Simulation summary

compound; case; theory; remark; result
C2H5 adsorbed on Mo(110) precovered with 1.1 PhMe per nm²; surface cell area 1.75 nm²; rev-vdW-DF2; -; "net Bader charge on the adsorbate -0.53 e; work function change on adsorption -0.24 eV; highest harmonic wavenumber of the adsorbate 3018 cm-1"
SiH3* on Si-terminated tetragonal WSi2(112) with F* preadsorbed at 14.5 nm⁻²; surface cell area 1.24 nm²; rev-vdW-DF2; "the surface itself rearranges; the layer rearranges into a higher form than its reference, and a lower one may exist; the layer has a lower arrangement that the search missed; may include a further rebuilding of the surface"; "net Bader charge on the adsorbate 0.35 e; work function change on adsorption -0.25 eV; highest harmonic wavenumber of the adsorbate 2218 cm-1"
Ru(CH3CH(CH2)CH3)Cl(CO)3 adsorbed on Al/Ru-terminated RuAl(110); -; rev-vdW-DF2; a ligand is bound by another atom than usual; "net Bader charge on the adsorbate -2.37 e; work function change on adsorption (one adsorbate per 1.77 nm²) 0.15 eV; highest harmonic wavenumber of the adsorbate 3011 cm-1"
IrCp(CO) adsorbed on Ir(100); -; rev-vdW-DF2; an adsorbate's ring lies on the surface, and has nearly left its metal; "net Bader charge on the adsorbate -0.14 e; work function change on adsorption (one adsorbate per 1.19 nm²) -0.67 eV; highest harmonic wavenumber of the adsorbate 3044 cm-1"
SiH2I2 adsorbed on hydroxylated bixbyite In2O3(111), with 3.4 bridging OH per nm²; coverage 0.56 per nm², intact; r2SCAN+rVV10; at best metastable, as a reacted form is lower in r2SCAN+rVV10; "net Bader charge on the adsorbate 0.13 e; vacuum level shift on adsorption 1.11 eV"
SiH3Cl on Si-terminated NbSi2(10-12) with 16.9 Nb atoms per nm² preadsorbed; surface cell area 1.53 nm²; rev-vdW-DF2; "an adsorbed state may be short-lived; it may split as it lands; the layer has a lower arrangement that the search missed; the layer is metastable"; "net Bader charge on the adsorbate -1.03 e; work function change on adsorption 0.41 eV; highest harmonic wavenumber of the adsorbate 1434 cm-1"
EtNH2 adsorbed on bare monoclinic ZrO2(-111); coverage 0.75 per nm², intact; r2SCAN+rVV10; -; "net Bader charge on the adsorbate 0.07 e; vacuum level shift on adsorption -0.58 eV"